| Compound | Case | Functional | Si-Ge distance at the transition state (a bond that the reaction forms) [Å] | Cl-Ge distance at the transition state (a bond that the reaction forms) [Å] | Si-Cl distance at the transition state (a bond that the reaction breaks) [Å] | Lower bound on the transition state's imaginary frequency [cm-1] |
|---|---|---|---|---|---|---|
| bare Ge(100) showing the p(2×2) buckled-dimer structure | reaction SiH2Cl2 → SiH2Cl* + Cl* (dissociative adsorption), 1.28 nm² cell | r2SCAN+rVV10 | 2.79 | 2.55 | 2.23 | 95 |